## triclinic MgO8Sb4 [P-1, no. 2]
DFT-r2SCAN results
ΔEf: -1.5 eV per atom

## Cu2HgIn2S5 [Cm], V on Cu's site
r²SCAN, against HSE06's band edges results
depth of the defect's deepest level from the nearer band edge: 0.08 eV

## orthorhombic B4TaW2 [Immm, no. 71]
DFT-PBEsol results
ΔEf: -0.6 eV per atom

## orthorhombic praseodymium gallate [Pnma, no. 62], (120) surface plane
DFT-r2SCAN results
surface energy per unit area: 1.4 J/m2

## orthorhombic PdSi2Y3 [Pnma, no. 62]
DFT-r2SCAN results
ΔEf: -0.9 eV per atom

## ReB26N27 [Cm]
r²SCAN+rVV10 results
rigidity modulus: 93 GPa
elastic modulus: 229 GPa

## monoclinic La4O9Ra3 [Cc, no. 9], (20-3) surface plane
DFT-r2SCAN results
remark: may be polar
surface energy per unit area: 0.7 J/m2

## orthorhombic HfN3Ti2 [Immm, no. 71]
DFT-PBEsol results
bulk modulus K: 286 GPa